{"formula": "AgHgIn6", "sg": "P-6m2, no. 187", "xc": "PBEsol", "volume [Å³ per atom]": 23.9}
{"formula": "CoNiSi4", "sg": "P4/mmm", "case": "+2% uniaxial strain along [001]", "xc": "GFN1-xTB (tight binding)", "volume [Å³ per atom]": 14.2}
{"formula": "YSc4GaN6", "sg": "Cm, no. 8", "xc": "PBEsol", "volume [Å³ per atom]": 11.5}
{"formula": "CuIr", "sg": "P-3m1, no. 164", "xc": "MACE-MPA-0 (machine-learned potential)", "volume [Å³ per atom]": 13.5}